Calculated properties

HSE06 run on wurtzite zinc(II) oxide (space group P6_3mc, No. 186), Ta_Zn defect, global-minimum configuration found for each charge state (remark: not checked against measurements) finished: min eig(Pij), elastic dipole tensor, q = +3, EF − E_VBM = 0 (positive for expansion) = 12.8 eV, median eigenvalue of Pij for q = +3 and EF = Ev (positive = lattice expansion) = 20.0 eV, largest principal elastic dipole component, q = +3, Fermi level referenced to and set at the VBM (positive sign for lattice dilation) = 20.0 eV